Simulation summary

At the LAK level, MoVN₂ in P6̄m2, #187 shows a density of states within about 0.4 eV of the Fermi level of 0.474 states/eV per atom. At the DFT-PBEsol level, a neutral Ta vacancy in TaSi4C5 in P3m1 (40-atom cell) shows a density of states within about 0.4 eV of the Fermi level of 0.130 states/eV per atom. At the PBE+D3 level, SnGe6C in P3m1 shows a density of states within about 0.4 eV of the Fermi level of 0.073 states/eV per atom. At the DFT-PBEsol level, a neutral Ga-on-In antisite (site 3 of 3) in ordered IrIn₁.₂₅Ga₀.₇₅ in P4̄3m, #215 (48-atom cell) shows a density of states within about 0.4 eV of the Fermi level of 0.475 states/eV per atom. At the PW91 level, A15 Ta3Ge in Pm-3n (remark: doubtful) shows a density of states within about 0.4 eV of the Fermi level of 0.900 states/eV per atom. At the DFT (r2SCAN) level, an I atom occupying a Te lattice site in PdTeSe in P3m1, #156 (25% I) shows a density of states within about 0.4 eV of the Fermi level of 0.455 states/eV per atom. According to DFT-PBEsol, Nb3CN2 in P-6m2 has a density of states within about 0.4 eV of the Fermi level of 0.389 states/eV per atom. At the DFT (LDA) level, Sc substituting for Ti (site 3 of 3) in Ti3PtSi4 in Pm (1 in 12) shows a density of states within about 0.4 eV of the Fermi level of 0.597 states/eV per atom. At the vdW-DF level, NbWS3Se in P3m1 (remark: doubtful) shows a density of states within about 0.4 eV of the Fermi level of 0.401 states/eV per atom. At the DFT-PBE level, Ta2Nb2CN3 in P3m1 shows a density of states within about 0.4 eV of the Fermi level of 0.329 states/eV per atom. According to DFT-PBEsol, a Co atom occupying a Li lattice site in LiInO in P4/mmm, #123 (25% Co) (remark: doubtful) has a density of states within about 0.4 eV of the Fermi level of 0.433 states/eV per atom and a spin polarisation near the Fermi level of -55.13 %. According to DFT-PBEsol, W3ZrGeSi4 in Cm has a density of states within about 0.4 eV of the Fermi level of 0.235 states/eV per atom and an energy of mixing from W3Ge2Si4 and W3Zr2Si4 in the C2/m structure of 14.44 meV/atom.